Calculations on the etch step (*Ge)2(*GeH)Ge(OH) + H2O(g) + NH3(g) → (*Ge)2Ge(OH)2 + *GeH2 + NH3(g) (H2O breaking the Ge-Ge dimer bond, with NH3 as the proton's relay) on hydrogen-passivated Ge(100)-2×1 surface with one hydrogen atom on each dimer atom (cell area 1.28 nm²) with r2SCAN+rVV10 (remark: other bonds change too) yield a length of the newly formed Ge–O bond in the product of 1.80 Å and a length of the newly formed Ge–H bond in the product of 1.53 Å.
With r2SCAN+rVV10, we obtain for the reaction O-H* + GeCl4 + pyridine → O-GeCl3* + pyridine·HCl (first ligand exchange) on SiO₂(101) (α-cristobalite, 4.9 single silanols/nm²) (cell area 1.63 nm²) a length of the newly formed Ge–O bond in the product of 1.74 Å.
With r2SCAN+rVV10, we obtain for the etch step (*Ge)(*Si)(*SiH)GeH + H2O(g) → (*Ge)(*Si)GeH(OH) + *SiH2 (H2O breaking the Ge-Si dimer bond) on hydrogen-passivated Si₀.₅Ge₀.₅(100)-2×1 surface with a single H bonded to every dimer atom (Ge bound before reaction to one H (1.54 Å), two Si (2.40 and 2.46 Å) and another Ge (2.44 Å), of which the 2.46 Å bond breaks, 1.22 nm² in-plane cell) (remark: one random arrangement of the alloy) a length of the newly formed Ge–O bond in the product of 1.81 Å and a length of the newly formed Si–H bond in the product of 1.48 Å.